Simulation summary

formula, method, remark, result, experimental value
In2AsP(001)–MoN interface, r²SCAN with HSE06 band edges, this method failed a lab check: a barrier's change between two contacts on one III–V crystal; this method failed a lab check: a barrier's change between two nitrides or other such compounds on Si or Ge, ΦBn -0.100 eV; ΦBp 0.851 eV, -
Fm-3m Au(111) on P-6m2 GaSe(0001), r²SCAN+rVV10 with HSE06 band edges, this method failed a lab check: a barrier's change between two metals on one substrate, ΦBn 0.761 eV; ΦBp 1.02 eV, "Au on GaSe: Schottky barrier for holes = 0.52 eV (single crystal, p-type, cleaved surface, internal photoemission)"
InGaAs2(110)–Ir interface, r²SCAN with HSE06 band edges, this method failed a lab check: a barrier's change between two contacts on one III–V crystal; this method failed a lab check: a barrier's change between two nitrides or other such compounds on Si or Ge, ΦBn -0.197 eV; ΦBp 0.716 eV, -
film of cubic LaPb3(111) on trigonal BaZnO2(10-10), r²SCAN+rVV10 with HSE06 band edges, this method failed a lab check: a barrier's change between two metals on one substrate, ΦBn 1.16 eV; ΦBp 2.82 eV, -
film of orthorhombic CaTi2O4(001) on orthorhombic Au2O3(100), r²SCAN+rVV10 with HSE06 band edges, this method failed a lab check: a barrier's change between two metals on one substrate, ΦBn 1.14 eV; ΦBp 1.36 eV, -
Si(110)–Ga interface, r²SCAN with HSE06 band edges, -, ΦBn 0.736 eV; ΦBp 0.383 eV, Ga on Si: Schottky barrier for electrons = 0.72 eV (C-V)
V(110) on BeAl2O4(100) (olivine structure), r²SCAN+rVV10 with HSE06 band edges, -, ΦBn 4.07 eV, -
film of tetragonal YSi2(001) on cubic ZnS(110), r²SCAN+rVV10 with HSE06 band edges, this method failed a lab check: a barrier's change between two metals on one substrate, ΦBn 1.61 eV; ΦBp 1.79 eV, -
ZnS(110)–Li interface, r²SCAN with HSE06 band edges, this method failed a lab check: a barrier's change between two contacts on one III–V crystal; this method failed a lab check: a barrier's change between two nitrides or other such compounds on Si or Ge, ΦBn -0.00530 eV; ΦBp 3.36 eV, -
Fm-3m Rh(110) on P63mc AlN(11-20), r²SCAN+rVV10 with HSE06 band edges, this method failed a lab check: a barrier's change between two metals on one substrate, ΦBn 3.23 eV; ΦBp 2.41 eV, -
LaAlO3(10−10) with a Pt(001) overlayer, r²SCAN+rVV10 with HSE06 band edges, -, ΦBn 2.92 eV, -
film of orthorhombic CaTi2O4(001) on cubic Si(110), r²SCAN+rVV10 with HSE06 band edges, this method failed a lab check: a barrier's change between two metals on one substrate, ΦBn 0.720 eV; ΦBp 0.396 eV, -
film of cubic Pd3Sn(100) on orthorhombic SrZrO3(010), r²SCAN+rVV10 with HSE06 band edges, this method failed a lab check: a barrier's change between two metals on one substrate, ΦBn 2.66 eV; ΦBp 2.64 eV, -
film of TiSi2(111) (Fddd) on monoclinic Ga2O3(100), r²SCAN+rVV10 with HSE06 band edges, this method failed a lab check: a barrier's change between two metals on one substrate, ΦBn 0.206 eV; ΦBp 3.96 eV, -
film of cubic YH2(110) on cubic BeSe(110), r²SCAN+rVV10 with HSE06 band edges, this method failed a lab check: a barrier's change between two metals on one substrate, ΦBn 0.940 eV; ΦBp 2.40 eV, -
film of orthorhombic SrSn(001) on cubic KCl(100), r²SCAN+rVV10 with HSE06 band edges, this method failed a lab check: a barrier's change between two metals on one substrate, ΦBn 1.63 eV; ΦBp 4.97 eV, -